## P21/c monoclinic phase of Hf0.5Zr0.5O2 with Sc dopants on 6.25% of cation sites and Ta co-dopants on 6.25%, stress-free, one quasi-random Hf14Zr14Sc2Ta2O64 cell
PBEsol results
⟨ε^S⟩, static relative permittivity: 19.8
minimum principal value of the static relative permittivity tensor at fixed strain: 16.2
intermediate principal clamped static permittivity ε^S: 20.7
ε_max^S (static, largest principal value): 22.7

## EtSH adsorbed on α-cristobalite SiO2(101) with 4.9 F per nm², coverage 0.61 per nm², intact
HSE06-D3//r2SCAN+rVV10 results
remark: not checked against measurements
E_ads (negative for stable adsorption): -0.40 eV

## aqueous cleavage of the P-O bond of PO(OH)2-OPO(OH)2 (a cluster model of phosphosilicate glass) by HF with H3O⁺, 3 further explicit waters, etchant at 1 mol/L, its parts already together, associative path
ωB97M-V/C-PCM//B3LYP-D4 results
remark: this method missed its lab check
Gibbs free energy of activation ΔG‡ at 25 °C for the greatest climb from the reactants or any previously reached minimum: 83.7 kJ mol⁻¹
common logarithm of the transition-state theory (TST) rate per bond per second with 1 molar pre-associated etchant at 25 °C: -1.9

## monoclinic (P21/c) Hf0.5Zr0.5O2 with La on 6.25% of the cation sites, compensating vacancies on 1.56% of the O sites and uncompensated vacancies on 1.56% of the O sites, stress-free, one quasi-random Hf15Zr15La2O62 cell
r2SCAN+rVV10 results
La effective coordination number: 5.6
average bond distance of La to its bonded neighbors: 2.387 angstrom
Hf effective coordination number: 6.6
average bond distance of Hf to its bonded neighbors: 2.127 angstrom
Zr effective coordination number: 6.6
average bond distance of Zr to its bonded neighbors: 2.141 angstrom